Calculated properties

Compound & Symmetry & Method & Result \\
\hline
La$_2$Ir$_5$Si$_4$ & Fmmm, orthorhombic & r²SCAN & average Bader volume per La atom 20.4 Å³; average Bader volume per Ir atom 22.0 Å³; average Bader volume per Si atom 11.4 Å³ \\
Sr$_2$HfVO$_6$ & C2/m, monoclinic & r2SCAN+U & Neel temperature 23 K; T$_{MFA}$ 36 K; Curie–Weiss θ -28 K; width of the magnon spectrum 21 meV; largest spin-wave velocity 11 km s⁻¹; spin-wave velocity along the slowest direction 3.2 km s⁻¹ \\
ordered Hf$_{0.5}$Ti$_{2.5}$C$_2$ & C2/m, monoclinic & r²SCAN & L* 72; CIELAB red-green coordinate a* -1; b* 2; CIELAB chroma 2 \\
BaPt3Ga2 & P6/mmm & r²SCAN & V/N 19 Å³ per atom \\